First-principles data

Crystal; Symmetry; System; Functional; Result
Sn2Te5 (tin telluride); No. 12; temperature: 300; r2SCAN meta-GGA; "four-phonon scattering fraction for heat-carrying modes at room temperature from the Boltzmann transport equation with r2SCAN 10.3 %; phonon mean-free-path at a normalised accumulated thermal conductivity of 0.5 at room temperature (Peierls–Boltzmann equation, r²SCAN) 7.9 nm"
Si2Se; Cmcm; -; r2SCAN+D4; "four-phonon scattering fraction for heat-carrying modes at room temperature from the Boltzmann transport equation with r2SCAN 12.0 %; phonon mean-free-path at a normalised accumulated thermal conductivity of 0.5 at room temperature (Peierls–Boltzmann equation, r²SCAN) 53.1 nm"
Sc3MoO6; Ia-3; temperature: 300; r2SCAN meta-GGA; "four-phonon scattering fraction for heat-carrying modes at room temperature from the Boltzmann transport equation with r2SCAN 2.4 %; phonon mean-free-path at a normalised accumulated thermal conductivity of 0.5 at room temperature (Peierls–Boltzmann equation, r²SCAN) 87.5 nm"
Ge2Te3; No. 166; temperature: 300; r2SCAN+rVV10; "four-phonon scattering fraction for heat-carrying modes at room temperature from the Boltzmann transport equation with r2SCAN 7.8 %; phonon mean-free-path at a normalised accumulated thermal conductivity of 0.5 at room temperature (Peierls–Boltzmann equation, r²SCAN) 11.0 nm"
W5N6; P63/mcm; temperature: 300, grain: 20; r2SCAN meta-GGA; "four-phonon scattering fraction for heat-carrying modes at room temperature from the Boltzmann transport equation with r2SCAN 4.7 %; phonon mean-free-path at a normalised accumulated thermal conductivity of 0.5 at room temperature (Peierls–Boltzmann equation, r²SCAN) 23.0 nm"
CaB2C6; No. 191; temperature: 300; r2SCAN+rVV10; "four-phonon scattering fraction for heat-carrying modes at room temperature from the Boltzmann transport equation with r2SCAN 5.9 %; phonon mean-free-path at a normalised accumulated thermal conductivity of 0.5 at room temperature (Peierls–Boltzmann equation, r²SCAN) 48.5 nm; ΔκL/κL from natural to isotopically pure composition (r2SCAN+vdW, 300 K) 10.65 %"
Zn3MnS4 (zinc manganese sulfide); No. 121; temperature: 300; r2SCAN+rVV10; "four-phonon scattering fraction for heat-carrying modes at room temperature from the Boltzmann transport equation with r2SCAN 23.2 %; phonon mean-free-path at a normalised accumulated thermal conductivity of 0.5 at room temperature (Peierls–Boltzmann equation, r²SCAN) 280.3 nm"
AlAsO3; No. 148; -; r2SCAN+D4; "four-phonon scattering fraction for heat-carrying modes at room temperature from the Boltzmann transport equation with r2SCAN 1.8 %; phonon mean-free-path at a normalised accumulated thermal conductivity of 0.5 at room temperature (Peierls–Boltzmann equation, r²SCAN) 175.4 nm; direction-averaged phonon thermal conductivity of the isotopically pure crystal at room temperature from the Boltzmann transport equation with r2SCAN 40.06 W m-1 K-1"
Hf2GaC (hafnium gallium carbide); No. 194; temperature: 300; r2SCAN+rVV10; "four-phonon scattering fraction for heat-carrying modes at room temperature from the Boltzmann transport equation with r2SCAN 7.1 %; phonon mean-free-path at a normalised accumulated thermal conductivity of 0.5 at room temperature (Peierls–Boltzmann equation, r²SCAN) 59.3 nm"
Sc2SiTe; No. 141; temperature: 300; r2SCAN meta-GGA; "four-phonon scattering fraction for heat-carrying modes at room temperature from the Boltzmann transport equation with r2SCAN 7.0 %; phonon mean-free-path at a normalised accumulated thermal conductivity of 0.5 at room temperature (Peierls–Boltzmann equation, r²SCAN) 45.6 nm; lattice thermal conductivity enhancement on isotopic purification at room temperature (r2SCAN) 2.7 %"
B1 YAs; -; temperature: 300, grain: 20; r2SCAN meta-GGA; "four-phonon scattering fraction for heat-carrying modes at room temperature from the Boltzmann transport equation with r2SCAN 19.7 %; phonon mean-free-path at a normalised accumulated thermal conductivity of 0.5 at room temperature (Peierls–Boltzmann equation, r²SCAN) 69.4 nm"
Cu2GeTe2S; No. 9; temperature: 300, grain: 20; r2SCAN+rVV10; "four-phonon scattering fraction for heat-carrying modes at room temperature from the Boltzmann transport equation with r2SCAN 10.9 %; phonon mean-free-path at a normalised accumulated thermal conductivity of 0.5 at room temperature (Peierls–Boltzmann equation, r²SCAN) 61.8 nm"
ScSnH (scandium tin hydride); No. 62; temperature: 300; r2SCAN meta-GGA; "four-phonon scattering fraction for heat-carrying modes at room temperature from the Boltzmann transport equation with r2SCAN 7.0 %; phonon mean-free-path at a normalised accumulated thermal conductivity of 0.5 at room temperature (Peierls–Boltzmann equation, r²SCAN) 11.7 nm"
La4Rh2Br3 (lanthanum rhodium bromide); No. 166; temperature: 300; r2SCAN+D4; "four-phonon scattering fraction for heat-carrying modes at room temperature from the Boltzmann transport equation with r2SCAN 10.6 %; phonon mean-free-path at a normalised accumulated thermal conductivity of 0.5 at room temperature (Peierls–Boltzmann equation, r²SCAN) 9.8 nm"
Tm2SnTe (thulium tin telluride); No. 166; temperature: 300; r2SCAN+rVV10; "four-phonon scattering fraction for heat-carrying modes at room temperature from the Boltzmann transport equation with r2SCAN 11.0 %; phonon mean-free-path at a normalised accumulated thermal conductivity of 0.5 at room temperature (Peierls–Boltzmann equation, r²SCAN) 32.8 nm; ΔκL/κL from natural to isotopically pure composition (r2SCAN+vdW, 300 K) 1.35 %"
Ac2Ga2Te (actinium gallium telluride); No. 166; -; r2SCAN+D4; "four-phonon scattering fraction for heat-carrying modes at room temperature from the Boltzmann transport equation with r2SCAN 5.0 %; phonon mean-free-path at a normalised accumulated thermal conductivity of 0.5 at room temperature (Peierls–Boltzmann equation, r²SCAN) 55.2 nm"
GdInO3 (gadolinium indium oxide); No. 62; temperature: 300; r2SCAN meta-GGA; "four-phonon scattering fraction for heat-carrying modes at room temperature from the Boltzmann transport equation with r2SCAN 25.0 %; phonon mean-free-path at a normalised accumulated thermal conductivity of 0.5 at room temperature (Peierls–Boltzmann equation, r²SCAN) 2.6 nm"
Gd4AsSe3; No. 166; temperature: 300; r2SCAN meta-GGA; "four-phonon scattering fraction for heat-carrying modes at room temperature from the Boltzmann transport equation with r2SCAN 15.9 %; phonon mean-free-path at a normalised accumulated thermal conductivity of 0.5 at room temperature (Peierls–Boltzmann equation, r²SCAN) 193.7 nm"
BiRhTe (bismuth rhodium telluride); No. 29; temperature: 300; r2SCAN+rVV10; "four-phonon scattering fraction for heat-carrying modes at room temperature from the Boltzmann transport equation with r2SCAN 3.1 %; phonon mean-free-path at a normalised accumulated thermal conductivity of 0.5 at room temperature (Peierls–Boltzmann equation, r²SCAN) 124.1 nm"
ZrMoN2 (zirconium molybdenum nitride); No. 194; temperature: 300, grain: 20; r2SCAN+rVV10; "four-phonon scattering fraction for heat-carrying modes at room temperature from the Boltzmann transport equation with r2SCAN 5.2 %; phonon mean-free-path at a normalised accumulated thermal conductivity of 0.5 at room temperature (Peierls–Boltzmann equation, r²SCAN) 36.4 nm"
Li2Cd5O5 (lithium cadmium oxide); No. 38; temperature: 300; r2SCAN meta-GGA; "four-phonon scattering fraction for heat-carrying modes at room temperature from the Boltzmann transport equation with r2SCAN 16.7 %; phonon mean-free-path at a normalised accumulated thermal conductivity of 0.5 at room temperature (Peierls–Boltzmann equation, r²SCAN) 11.1 nm"
Ge3TeSe2; P-3m1; temperature: 300; r2SCAN+rVV10; "four-phonon scattering fraction for heat-carrying modes at room temperature from the Boltzmann transport equation with r2SCAN 7.6 %; phonon mean-free-path at a normalised accumulated thermal conductivity of 0.5 at room temperature (Peierls–Boltzmann equation, r²SCAN) 26.7 nm"
CuHg2GaSe4 (copper mercury gallium selenide); No. 82; temperature: 300; r2SCAN+rVV10; "four-phonon scattering fraction for heat-carrying modes at room temperature from the Boltzmann transport equation with r2SCAN 37.0 %; phonon mean-free-path at a normalised accumulated thermal conductivity of 0.5 at room temperature (Peierls–Boltzmann equation, r²SCAN) 18.6 nm"
MnHfI6 (manganese hafnium iodide); No. 163; temperature: 300; r2SCAN+rVV10; "four-phonon scattering fraction for heat-carrying modes at room temperature from the Boltzmann transport equation with r2SCAN 9.4 %; phonon mean-free-path at a normalised accumulated thermal conductivity of 0.5 at room temperature (Peierls–Boltzmann equation, r²SCAN) 18.0 nm"
Mg4VO5 (magnesium vanadium oxide); No. 12; temperature: 300; r2SCAN meta-GGA; "four-phonon scattering fraction for heat-carrying modes at room temperature from the Boltzmann transport equation with r2SCAN 6.6 %; phonon mean-free-path at a normalised accumulated thermal conductivity of 0.5 at room temperature (Peierls–Boltzmann equation, r²SCAN) 43.9 nm"
MnVO4 (manganese vanadium oxide); No. 63; temperature: 300; r2SCAN meta-GGA; "four-phonon scattering fraction for heat-carrying modes at room temperature from the Boltzmann transport equation with r2SCAN 4.4 %; phonon mean-free-path at a normalised accumulated thermal conductivity of 0.5 at room temperature (Peierls–Boltzmann equation, r²SCAN) 17.4 nm"
GeTe; Cmcm; -; r2SCAN+D4; "four-phonon scattering fraction for heat-carrying modes at room temperature from the Boltzmann transport equation with r2SCAN 15.5 %; phonon mean-free-path at a normalised accumulated thermal conductivity of 0.5 at room temperature (Peierls–Boltzmann equation, r²SCAN) 17.1 nm; ΔκL/κL from natural to isotopically pure composition (r2SCAN+vdW, 300 K) 2.56 %"
BaTi2Nb2O6 (barium titanium niobium oxide); No. 139; temperature: 300; r2SCAN meta-GGA; "four-phonon scattering fraction for heat-carrying modes at room temperature from the Boltzmann transport equation with r2SCAN 6.0 %; phonon mean-free-path at a normalised accumulated thermal conductivity of 0.5 at room temperature (Peierls–Boltzmann equation, r²SCAN) 55.7 nm"
Co4Ga3Ge (cobalt gallium germanide); No. 146; temperature: 300; r2SCAN meta-GGA; "four-phonon scattering fraction for heat-carrying modes at room temperature from the Boltzmann transport equation with r2SCAN 3.9 %; phonon mean-free-path at a normalised accumulated thermal conductivity of 0.5 at room temperature (Peierls–Boltzmann equation, r²SCAN) 11.0 nm"
Ag2MgMnO4; P2/c; temperature: 300; r2SCAN meta-GGA; "four-phonon scattering fraction for heat-carrying modes at room temperature from the Boltzmann transport equation with r2SCAN 15.8 %; phonon mean-free-path at a normalised accumulated thermal conductivity of 0.5 at room temperature (Peierls–Boltzmann equation, r²SCAN) 41.0 nm"
Sc3AsTe3; No. 221; temperature: 300; r2SCAN+rVV10; "four-phonon scattering fraction for heat-carrying modes at room temperature from the Boltzmann transport equation with r2SCAN 12.4 %; phonon mean-free-path at a normalised accumulated thermal conductivity of 0.5 at room temperature (Peierls–Boltzmann equation, r²SCAN) 13.1 nm"
Sc3AuO (scandium gold oxide); No. 74; temperature: 300; r2SCAN meta-GGA; "four-phonon scattering fraction for heat-carrying modes at room temperature from the Boltzmann transport equation with r2SCAN 7.5 %; phonon mean-free-path at a normalised accumulated thermal conductivity of 0.5 at room temperature (Peierls–Boltzmann equation, r²SCAN) 23.3 nm"